[r2SCAN+rVV10] CsAsTe2 (P21/c, monoclinic): mean atomic volume = 38 Å³ per atom
[hybrid DFT (HSE06)] double perovskite Ba2ScTaO6: net spin moment = 0.0 μB per atom
[hybrid DFT (HSE06)] CuBe2GaS4 (I-42m, tetragonal): calculated Eg^dir = 3.56 eV, calculated band gap with SOC = 3.39 eV
[DFT (r2SCAN)] NaYTe4 (P4/nbm, tetragonal): heat of formation = -1.0 eV per atom
[DFT (r2SCAN)] Cr4GaAlC2 (0001) (P-6m2, hexagonal): specific surface energy = 2.3 J/m²
[DFT (r2SCAN)] Cu2Pd3Se4 (P21/c, monoclinic): mean atomic volume = 18 Å³ per atom
[DD-r2SCANH with spin-orbit coupling] SrCa4O5 (C2/m, monoclinic): DD-r2SCANH minimum direct gap minus fundamental gap = 0.32 eV
[DFT (r2SCAN)] Fe3Co4Ge (P4/nmm, tetragonal): heat of formation = -0.2 eV per atom
[DFT (r2SCAN)] ZrTiC (Imma, orthorhombic): mean atomic volume = 15 Å³ per atom
[a fit to the RPA's screening (on r2SCAN's bands)] Mg3HgZn12Te16 (I-4m2, tetragonal): range-separation parameter μ = 1.15 Å⁻¹
[G0W0 from r2SCAN (with r2SCAN's spin-orbit coupling added)] GaTiTaO6 (P42nm, tetragonal): calculated direct QP gap (G₀W₀+SOC) = 3.75 eV, calculated energy difference between the lowest direct and fundamental quasiparticle gaps (G₀W₀ including spin–orbit coupling) = 0.00 eV
[DFT (r2SCAN)] Ta5Ge (Cmmm, orthorhombic): mean atomic volume = 17 Å³ per atom
[DD-r2SCANH with spin-orbit coupling] ZrRhAs (F-43m, cubic): calculated bandgap = 1.7 eV
[DFT (r2SCAN)] ScCoAl (Amm2): lowest energy change on exchanging the positions of two dissimilar atoms = -0.09 eV
[DFT (r2SCAN)] lithium scandate (LiScO2) (R-3m, rhombohedral): heat of formation = -3.2 eV per atom
[DFT (r2SCAN)] Pt5Cu3 (R-3m, rhombohedral): net spin moment = 0.0 μB per atom